Computed values

Ga6PSb5 (Pmm2, No. 25), In at the Ga position (In_Ga) (site 3 of 4), 1 out of 24 by HSE06 => substitution energy 0.27 eV
MgScPt (P-62m) by PBEsol => volume per atom 18.6 Å3/atom
BaMg6Zn4 (P-6m2, No. 187), neutral vacant Zn site (Va_Zn) (9-fold site), 33-atom cell, chemical potentials of the pure elements by r2SCAN => ΔE_f 1.02 eV
In2S3 (Cm, No. 8), 2D sheet, layer count 3 by rVV10 => cleaving energy 0.37 J/m²